r2SCAN gives Mg3Pt12Al (space group P4/mmm) an ε2 at 3 eV excluding the intraband (Drude) term of 12 and an ε2 at 5 eV excluding the intraband (Drude) term of 5.8.
r2SCAN gives L21 PrAu2In an ε2 at 3 eV excluding the intraband (Drude) term of 8.5 and an ε2 at 5 eV excluding the intraband (Drude) term of 6.2.
r2SCAN+U predicts that Cd3NpO6 (space group R-3) has a mean Bader basin volume V_Bader of Cd of 15.2 Å^3, a mean Bader basin volume V_Bader of Np of 13.9 Å^3 and a mean Bader basin volume V_Bader of O of 14.1 Å^3.
r2SCAN predicts that MgHf2Zn6 (space group P6/mmm) has a dNN(Zn–Zn) of 2.47 Å, a NN Hf–Zn separation of 2.92 Å and a NN Mg–Zn separation of 2.93 Å.
r2SCAN gives K2PuTa2O7 (space group No. 139) a ΔEf of -2.92 eV atom⁻¹.
r2SCAN gives the 119Sn Mössbauer effect in Hf2CoSn2 (space group No. 12) a mean isomer shift δ with respect to CaSnO3 or SnO2 of 1.63 mm/s.
r2SCAN gives Nb2CoPt9 (space group No. 123) a total spin mag. moment incl. SO coupling of 0.38 μB per formula unit.
r2SCAN predicts that Cu2MgMnS4 (space group I-42m) has a wavelength of the dip in reflectivity of 660 nm and a R_min at the reflectivity dip of 4 %.
r2SCAN predicts that NiMn2Se4 (space group No. 12) has a bulk elastic modulus of 66 GPa.
r2SCAN gives čejkaite (Na4UO2(CO3)3) (space group No. 9) an EFG tensor eigenvalue Vzz for U of 93.1 ×10²¹ V/m² and a quadrupole asymmetry parameter for uranium of 0.01.
r2SCAN predicts that LaRu2SiP (space group No. 107) has a ratio of absorption cross-section to particle volume for a small sphere suspended in water at wavelengths of 400 to 700 nm of 14 μm²/μm³ and a ratio of absorption cross-section to particle volume for a small sphere suspended in water at wavelengths of 700 to 1350 nm of 7.6 μm²/μm³.
r2SCAN gives Y3Ni4Ga4 (space group No. 217) a magnetic polarization J of 0.095 T and a spin polarisation at the Fermi level of 43 %.
r2SCAN predicts that Ba2Sr2Mg3 (space group No. 166) has a NN Sr–Mg separation of 3.63 Å and a NN Ba–Mg separation of 3.67 Å.
r2SCAN+rVV10 shifted to the HSE06 gap predicts that C4H7N7O4 (space group P-1) has a direct absorption edge (α = 1 μm⁻¹) of 2.97 eV, a calculated optical absorption onset relative to Eg of 0.15 eV, a direct absorption edge (α = 10 μm⁻¹) of 2.99 eV, an α at 589 nm (direct transitions only) of 0.00 per μm and a maximum theoretical PV efficiency for a 0.5-micrometer-thick absorber (direct absorption only) of 3.2 %.
r2SCAN gives Ni9Sb2As (space group No. 123) a 3d-projected local density of states at the Fermi level per eV per nickel atom of 0.98, a 5s-projected local density of states at the Fermi level per eV per antimony atom of 0.035, a 5p-projected local density of states at the Fermi level per eV per antimony atom of 0.54, a 4s-projected local density of states at the Fermi level per eV per arsenic atom of 0.051 and a 4p-projected local density of states at the Fermi level per eV per arsenic atom of 0.57.
r2SCAN gives HfRhPdCu (space group F-43m) a real relative permittivity (n² − k²) at 633 nm of -1.7 and an optical dielectric constant (imaginary part, 633 nm) of 17.